First-principles data

Calculations on chalcopyrite GaInP2 (-3% isotropic strain within the (001) plane) with GFN1-xTB (tight binding) yield a volume of 23.4 Å³ per atom.

With DFT-PBE, we obtain for Zn3CdS2Se2 (No. 156) (pressurized to 6 GPa) a volume of 21.3 Å³ per atom.

Calculations on MoNbVSi6 (P2) with DFT-PBE yield a density of 5.489 g/cm³, a mean distance to the nearest neighbour of 2.519 Å, a lattice constant a of 4.672 Å, a lattice constant b of 6.488 Å, a lattice constant c of 4.683 Å and a β of the conventional cell of 119.5 °.

Calculations on Ga3In2Zr3 (No. 187) with PET-OMat-S (machine-learned potential) yield an energy of formation of -0.28 eV per atom.